Calculated properties

Within HISS+SOC, Pb4GeSn3 in Amm2 is found to have a volume of 35.8 Å³ per atom.
Within HSE06+D3, HfAs<sub>2</sub>O<sub>6</sub>F<sub>2</sub> in No. 164 is found to have a density of 4.554 g/cm³, a mean distance to the nearest neighbour of 1.697 Å, a lattice constant a of 5.643 Å and a mean distance from the As site to its 4 nearest neighbours of 1.665 Å.